{"compound": "the gas-phase dissociative ionization e⁻ + SnH(OMe)2 → Sn(OMe)2⁺ (rearranged) + H + 2 e⁻", "method": "B2GP-PLYP-D3(BJ)//ωB97X-D3(BJ)", "remark": "not checked against measurements", "thermochemical threshold at 0 K [eV]": 9.11}
{"compound": "amorphous InGaZnO4 (cooled at 3 K/ps)", "system": "Ga atom (bonded to 4 O; 3.84 Å from the defect) at interstitial H (charge +1; as a hydroxyl; nearest metals Zn at 2.4 Å, In at 2.6 Å, In at 2.7 Å, In at 2.8 Å and In at 2.8 Å)", "method": "r2SCAN meta-GGA", "remark": "not checked against measurements; a learned potential made the glass; without the cell's charged background, about 0.2 eV higher per unit of positive charge; with the core hole its sign may differ", "initial-state chemical shift of the Ga 1s binding energy from its mean in the defect-free film [eV]": -0.04, "Ga 1s binding energy shift without final-state effects, relative to the same atom in the absence of the defect [eV]": 0.02}
{"compound": "clean Cu(111)", "system": "AlCl3 adsorbed, 0.88 nm² slab cell, gas phase at 10 Pa", "method": "transition-state theory on rev-vdW-DF2//r²SCAN+rVV10", "remark": "this method missed its lab check on desorption", "log10 of the equilibrium fractional coverage by the intact molecule at 250 °C, ignoring reactions": -0.8}
{"compound": "wurtzite GaN co-doped with Li (12.5% of cation sites) and Hf (25% of cation sites)", "system": "stress-free, Ga30Hf12Li6N48 SQS supercell, one configuration", "method": "r²SCAN+rVV10", "crystal volume per cation-sublattice site [Å3]": 24.33, "c/a axial ratio": 1.542, "mean u parameter": 0.3928}
{"compound": "m-HfO2 (100) slab in vacuum (P21/c, 6 cation layers)", "system": "H2O coverage of 4 per 27 Å² on each side", "method": "r²SCAN+rVV10", "remark": "this method missed its lab check", "surface energy per unit area (mean of both faces, relative to the crystal and free H2O at 0 K) [J/m^2]": -0.97, "binding energy per adsorbed H2O relative to the pristine film (negative for favorable binding) [eV]": -1.348}
{"compound": "reaction AlH(iPr-amd)* → Al(iPr-amd)* + H* on Al/Ni-terminated NiAl(110)", "system": "iPr-amd: N,N'-diisopropylacetamidinate", "method": "RPBE//rev-vdW-DF2", "transition-state energy relative to the adsorbed reactant [eV]": 0.11}
{"compound": "methylated amorphous SiO2 (a model of SiOCH), with 2.8 Si-CH3 and 1.4 OH per nm²", "system": "reaction [C2H3O2]* + RuCpEt(CO)2 → [C2H3O2]Ru(C5H5)Et(CO)* + CO (RuCpEt(CO)2 = dicarbonyl(cyclopentadienyl)(ethyl)ruthenium) at a full inhibitor layer of acetic acid (bound by AcOH + OH* → C2H3O2* + H2O; 0.7 per nm²), 1.45 nm² cell, gas at 10 Pa", "method": "transition-state theory on ωB97M-V//r²SCAN+rVV10", "remark": "not checked against measurements; an unconfirmed saddle; one patch of a glass that a learned potential made; the slab may have a lower form; with estimated vibrations", "log10(k/s⁻¹) from the adsorbed state at 250 °C": -9.6}
{"compound": "surface reaction cyclo[CCH(O)CH2CH2CCHCH2CH2](ads) → cyclo[CCH(O)CH2CH2CCHCH2CH](ads) + H(ads) on Ru(0001)", "method": "harmonic transition-state theory on RPBE//rev-vdW-DF2", "log10 kf(200 °C) in s⁻¹": 10.3, "log10 kf(300 °C) in s⁻¹": 10.8, "log10 kf(400 °C) in s⁻¹": 11.2, "log10 of the site-normalized backward rate constant in s⁻¹ at unit coverages, 300 °C": 7.6}
{"compound": "dissociation of an isolated TaCl4(NC4H8) molecule into TaCl3(NC4H8) and Cl⁻ upon capture of a free electron", "system": "ligand: pyrrolidino", "method": "ωB97M-V//ωB97X-D3(BJ)", "remark": "not checked against measurements", "thermochemical threshold at 0 K [eV]": 0.25}
{"compound": "Ir(111), with a quarter layer of O in fcc hollows (2×2)", "system": "C atom (bonded to 2 O and C, and to O of the surface) of intact adsorbed CF3COOH, coverage 0.98 per nm²", "method": "r²SCAN on r²SCAN+rVV10 geometries", "remark": "at best metastable, as a reacted form is lower; a bond of the surface opens", "ground-state q_Bader(C) [e]": 1.67, "Q_Bader of C (final state, incl. core-hole charge) [e]": 0.51, "number of electrons gained by the adsorbate on core-hole formation from Bader analysis, which overestimates the charge transfer": 1.12}
{"compound": "[NiF3(OH)(H2O)2]²⁻ dissolved in water", "system": "distorted octahedral, triplet", "method": "B3LYP-D4/C-PCM with no outer waters", "remark": "a species may have a lower form", "maximum harmonic frequency ω_max [1/cm]": 3811}
{"compound": "amorphous In-Ga-Zn-O (In:Ga:Zn = 4:1:1)", "system": "In atom (bonded to 6 O; 2.97 Å from the defect) at interstitial H (charge +1; as a hydroxyl; nearest metals In at 2.7 Å, In at 2.8 Å, In at 2.9 Å, In at 3.0 Å and In at 3.1 Å)", "method": "HSE06 on r²SCAN geometries", "remark": "such values missed their lab check, which had only other elements; a learned potential made the glass; includes a lasting rearrangement of the glass", "¹¹⁵In C_Q [MHz]": 358}
{"compound": "ZrO2 (polar orthorhombic Pca2₁) doped with Dy on 12.5% of the cation sublattice and charge-balanced by vacancies on 3.12% of O sites", "system": "stress-free, Zr28Dy4O62 SQS supercell, one configuration", "method": "HSE06 on r²SCAN+rVV10 geometries", "remark": "not checked against measurements; a more distorted form of the stress-free polar phase is lower; 4f levels left out", "calculated VBM–CBM gap (counting any defect levels) [eV]": 4.97}
{"compound": "WH2⁺ (rearranged) + H + 2e⁻ channel in the electron ionization of gas-phase WH3", "method": "ωB97M-V//ωB97X-D3(BJ)", "remark": "not checked against measurements", "thermochemical threshold at 0 K [eV]": 11.24}
{"compound": "clean Cu2O(111)", "system": "ordered monolayer of the phosphonic acid C2H7O3P (R-PO(OH)2 → RPO3H* + H*, R = ethyl, H* on a surface anion)", "method": "optB88-vdW on rev-vdW-DF2 geometries", "remark": "this kind of calculation missed its lab check; a non-stoichiometric surface may be more stable; at one density or more, not every molecule is bonded to the surface; at one density or more, protons moved, so the layer isn't quite the equation's product; at one density or more, includes a rearrangement of the surface", "surface coverage giving the lowest energy per molecule, out of 3.23 and 4.84 [molecules/nm²]": 3.23}
{"compound": "gas-phase dissociation AlHMe⁻ → AlMe + H⁻", "method": "ωB97M-V//ωB97X-D3(BJ)", "remark": "not checked against measurements", "D(0 K) [eV]": 2.04}